Simulation summary

wurtzite gallium mononitride, complex formed by a fluorine dopant on a nitrogen site and a tin dopant on a gallium site, q = +1 by r²SCAN (remark: such values missed their lab check, which had only other elements) → initial-state Ga 2p binding-energy shift from the perfect crystal (one atom 2.2 Å from the defect's centre) 1.05 eV, initial-state Ga 2p binding-energy shift from the perfect crystal (one atom 2.3 Å from the defect's centre, the lower in value of 2 sorts there) 1.00 eV, initial-state Ga 2p binding-energy shift from the perfect crystal (one atom 2.3 Å from the defect's centre, the higher in value of 2 sorts there) 1.07 eV, initial-state Ga 2p binding-energy shift from the perfect crystal (one atom 3.2 Å from the defect's centre) 0.45 eV, initial-state Ga 2p binding-energy shift from the perfect crystal (mean over 3 atoms 4.0 Å from the defect's centre) 0.35 eV